Ba$_3$CaIrO$_6$ (space group R$\bar{3}$c); r²SCAN shifted to the HSE06 gap; calculated onset energy in excess of the band gap E$_g$ 0.12 eV; optical absorption edge at 10 μm⁻¹ (direct transitions only) 1.59 eV; direct optical absorption coefficient α at λ = 589 nm 0.17 per μm; η$_{max}$ of an ideal 0.5 μm thick solar cell (direct transitions only) 16.7 %
LaY$_2$S$_3$ (space group P$\bar{3}$m1); r2SCAN; calculated energy band gap 0.00 eV